## Hg3SnSe2Te2 (Cmm2)
PET-MAD-S 1.6+D3(BJ) (machine-learned potential) results
bulk modulus: 32 GPa

## Sc-Pd-Cu compound Sc2PdCu (Fm-3m)
PET-OMAD-S (machine-learned potential) results
bulk modulus: 104 GPa

## ScSF (P4/nmm)
HSE06 hybrid DFT results
bulk modulus: 128 GPa

## Rh-Cu compound RhCu (Pm-3m)
PET-OMat-S (machine-learned potential) results
bulk modulus: 173 GPa